## NbCl2Br2 (Cm), at 6 GPa
PBE+D3(BJ) results
longest Br–X distance (X = first-shell neighbor): 2.621 Å
change in cell volume: -17.02 %